{"compound": "substrate-free ZrO2 film 5 cation layers thick, cut parallel to the (111) plane of the monoclinic P21/c crystal", "system": "with 4 × (O added as a peroxide) on each face per 49 Å² cell", "method": "one-shot HSE06 on r2SCAN+rVV10 orbitals and geometries", "remark": "not checked against measurements; the k-mesh can miss a band edge", "electron affinity (from the bulk band edge, mean of both faces) [eV]": 3.82}
{"compound": "slab model of the orthorhombic Pca21 Hf0.5Zr0.5O2 (001) surface (free-standing, 8 cation layers)", "system": "polar axis c, Hf and Zr in alternate planes, with 2 H2O taken up on each face and 1 × (H⁺ taken off on the positive face and H⁺ added on the negative face) per 26 Å² cell", "method": "r2SCAN+rVV10", "remark": "not checked against measurements; sensitive to the arrangement of H; the k-mesh can miss a band edge", "electron affinity (from the bulk band edge, polarization's positive face) [eV]": 1.52, "electron affinity (from the bulk band edge, polarization's negative face) [eV]": 0.81}
{"compound": "slab model of the orthorhombic Pca21 HfO2 (010) surface (free-standing, 8 cation layers)", "system": "polar axis c, with 2 × (O replaced by 2 F) on each face per 26 Å² cell", "method": "one-shot HSE06 on r2SCAN+rVV10 orbitals and geometries", "remark": "not checked against measurements; the k-mesh can miss a band edge", "electron affinity (from the bulk band edge, mean of both faces) [eV]": 2.23}
{"compound": "a free-standing (110) film of 4 cation layers cut from rutile (P42/mnm) TiO2", "system": "2×1 cell, with 4 HF taken up on each face per 38 Å² cell", "method": "r2SCAN+rVV10", "remark": "not checked against measurements; some molecules are loosely bound and turn easily; sensitive to the arrangement of H; the k-mesh can miss a band edge", "electron affinity (from the bulk band edge, mean of both faces) [eV]": 6.04}